First-principles data

1. amorphous In-Ga oxide (In:Ga = 3:1), H atom (neighbours Ga at 1.56 Å (which has 3 O), In at 2.36 Å (5 O), In at 2.39 Å (5 O); nearest O at 2.52 and 2.57 Å) at an O vacancy holding two H (charge +2; as one H on metal and a hydroxyl; the missing O was bonded to 2 In and 2 Ga; nearest metals Ga at 1.8 Å, In at 2.4 Å, Ga at 2.4 Å, In at 2.4 Å and Ga at 3.4 Å): r²SCAN (remark: such values missed their lab check, which had only other elements; a learned potential made the glass) C_Q (e²qQ/h) of ²H 0.079 MHz, electric field gradient asymmetry parameter 0.18
2. amorphous In-Ga-O with In:Ga = 1:1, H atom (neighbours Ga at 1.70 Å (which has 3 O), In at 2.01 Å (5 O); nearest O at 2.40 and 2.55 Å) at an O vacancy holding one H (charge -1; as H on metal; the missing O was bonded to 2 In and 2 Ga; nearest metals Ga at 1.9 Å, In at 2.1 Å, In at 2.2 Å, Ga at 2.3 Å and Ga at 3.6 Å): LAK on r2SCAN geometries (remark: such values missed their lab check, which had only other elements; a learned potential made the glass; metals trap two of the electrons, and in HSE06 such forms are almost never as stable as charge +1) C_Q (e²qQ/h) of ²H 0.062 MHz, electric field gradient asymmetry parameter 0.31
3. amorphous Ga-Zn-O with Ga:Zn = 1:5, H atom (neighbours Zn at 1.64 Å (which has 3 O), Zn at 1.72 Å (3 O); nearest O at 2.30 and 2.62 Å) at interstitial H (charge -1; as H on metal; nearest metals Zn at 1.6 Å, Zn at 1.7 Å, Zn at 3.1 Å, Zn at 3.5 Å and Ga at 3.5 Å): HSE06 on r2SCAN geometries (remark: such values missed their lab check, which had only other elements; a learned potential made the glass; usually not the lowest form at this charge; includes a lasting rearrangement of the glass) C_Q (e²qQ/h) of ²H 0.046 MHz, electric field gradient asymmetry parameter 0.85
4. amorphous indium gallium zinc oxide with an atomic ratio of In:Ga:Zn = 1:2:1, H atom (of a hydroxyl; nearest O at 0.990 and 1.73 Å; its O has Ga at 1.95 Å (which has 5 O), Zn at 1.97 Å (4 O)) at interstitial H (charge +1; as a hydroxyl; nearest metals Zn at 2.2 Å, Zn at 2.6 Å, Ga at 2.7 Å, Ga at 2.8 Å and In at 2.9 Å): HSE06 on r2SCAN geometries (remark: such values missed their lab check, which had only other elements; a learned potential made the glass) C_Q (e²qQ/h) of ²H 0.212 MHz, electric field gradient asymmetry parameter 0.05